{"compound": "ordered RuGe0.25Si0.75", "space_group": "R3", "method": "r²SCAN", "lattice constant a [Å]": 6.685, "lattice constant c [Å]": 8.293, "density [g/cm³]": 8.710, "mean distance to the nearest neighbour [Å]": 2.397, "shortest distance from Ge to its first shell of neighbours [Å]": 2.424, "longest distance from Ge to its first shell of neighbours [Å]": 2.963}
{"compound": "ordered ZrGe0.5Si0.5O4", "space_group": "I-4", "system": "(001) in-plane biaxial strain of -3%", "method": "GGA-PBEsol", "lattice constant a [Å]": 4.654, "lattice constant c [Å]": 10.80, "density [g/cm³]": 5.835, "mean distance to the nearest neighbour [Å]": 1.761, "shortest distance from O to its first shell of neighbours [Å]": 1.644, "longest distance from O to its first shell of neighbours [Å]": 1.748}
{"compound": "AgCu5Sn2", "space_group": "Pm", "method": "GGA-PBEsol", "lattice constant a [Å]": 7.348, "lattice constant b [Å]": 4.304, "lattice constant c [Å]": 7.479, "density [g/cm³]": 9.395, "mean distance to the nearest neighbour [Å]": 2.617, "β of the conventional cell [°]": 97.76}
{"compound": "TiMoS3", "space_group": "P2_1/m", "method": "r²SCAN", "lattice constant a [Å]": 6.137, "lattice constant b [Å]": 3.286, "lattice constant c [Å]": 8.738, "density [g/cm³]": 4.696, "mean distance to the nearest neighbour [Å]": 2.393, "β of the conventional cell [°]": 105.6}